Simulation summary

formula & symmetry & method & result \\
\hline
thallium vanadium oxide TlV$_{3}$O$_{8}$ & P2$_{1}$/m, monoclinic & r²SCAN & field gradient Vzz (Tl) -9.28 ×10²¹ V/m²; field gradient's asymmetry (Tl) 0.31 \\
ZrNI & R$\bar{3}$m, rhombohedral & r2SCAN+rVV10 & field gradient Vzz (Zr) 0.57 ×10²¹ V/m²; field gradient's asymmetry (Zr) 0.00; quadrupole coupling size (Zr) 2.42 MHz; highest NQR line (Zr) 0.725 MHz; field gradient Vzz (N) -1.28 ×10²¹ V/m²; field gradient's asymmetry (N) 0.00 \\